Computed values

compound  symmetry  case  functional  remark  result
BaInPdCd  R3m  -  MACE-MPA-0 (machine-learned potential)  -  elastic constant C44 15.49 GPa; isotropic Poisson ratio (VRH) 0.289; polycrystalline longitudinal sound velocity 2.868 km/s; S-wave velocity of the polycrystalline material 1.562 km/s; Debye characteristic temperature from elastic data 167.7 K
monoclinic AgAl2O3Cl  Cm  -  HSE12  without LO-TO splitting  highest Γ-point phonon frequency 899 1/cm
monoclinic SnPtS2TeSe  C2/m  under uniaxial strain of +1.2% in the [010] direction  r2SCAN+D3(BJ)  -  min. optical phonon freq. at Γ (imag. as negative) 69.11 1/cm
cubic Rb2AgAlCl6  Fm-3m  -  DFT (r2SCAN)  without LO-TO splitting  highest Γ-point phonon frequency 326 1/cm
tetragonal MgGa4  I4/m  -  DFT-PBEsol  without LO-TO splitting  highest Γ-point phonon frequency 219 1/cm
RuAl7  Pmmm  -  HSE12s  -  volume 15 Å3/atom
monoclinic Ag2ScPd2  C2/m  -  hybrid DFT (HSE06)  -  calculated E_g 0.0 eV
trigonal BeZn2Se3  P3m1  at 1 GPa  QSGW  -  calculated minimum direct energy gap 3.948 eV
rhombohedral AgZn2Ga  R3m  -  PET-MAD-S 1.6 (machine-learned potential)  without LO-TO splitting  highest Γ-point phonon frequency 209 1/cm
tetragonal Nb5Fe  P4/mmm  biaxially strained by -0.8% in the (001) plane  PBEsol+DMFT  -  calculated E_g 0.0 eV
tetragonal MgHg4STe4  I-4m2  biaxially strained by +1.5% in the (001) plane  DFT (r2SCAN)  -  E_strain 1.725 meV atom⁻¹; mean in-plane stress (negative in compression) 0.550 GPa
monoclinic In2SnBi2  C2/m  biaxially strained by -1% in the (100) plane  PET-MAD-S 1.6 (machine-learned potential)  doubtful: it relaxed to a cell whose proportions differ from the given one's by over 8%; without LO-TO splitting  highest Γ-point phonon frequency 140 1/cm